Crystal, Symmetry, System, lab value, Method, Computed VBM–CBM gap [eV]
cubic perovskite AgNbO3, -, -, AgNbO3 (phase not stated): band gap = 2.8 eV (approximate), HSE06 hybrid DFT, 2.73
AuC2N2Na, R-3m, -, -, HSE06 hybrid DFT, 3.10
cubic Cl6Cs2NaSb, -, -, -, G0W0 with spin-orbit coupling, 5.06
Cl3Th, P63/m, without spin polarization, -, r2SCAN+rVV10, 0.00